The reaction aniline → NHPh* + H* (by N-H scission, opening one of the surface's Si-O bonds) on amorphous SiO2 with Si-bound CH3 groups at an areal density of 4.1 nm⁻² (in-plane cell area 1.45 nm²) was studied in HSE06-D3(BJ)//r²SCAN+rVV10 (remark: r2SCAN+rVV10 missed its lab check on barriers; may include the release of crowding strain; one patch of a glass that a learned potential made; the saddle covers only part of the step; the slab may have a lower form), where its activation energy from the adsorbed state equals 1.24 eV and its transition-state energy relative to the separated reactants equals 0.31 eV.